1. TiHf2C3 [Cmmm]: DFT (PBEsol) lattice parameter a 4.521 Å, cell parameter along the b axis 13.54 Å, unit-cell edge length c 4.516 Å, density ρ 10.59 g/cm^3, mean NN distance 2.226 Å, min. internuclear distance 2.186 Å
2. TeO2 [P43212], (001) surface, 7.4 Å film: DFT (PBEsol) mean NN distance 1.886 Å, extent of the slab's atomic coordinates along the surface normal 5.770 Å, min. internuclear distance 1.883 Å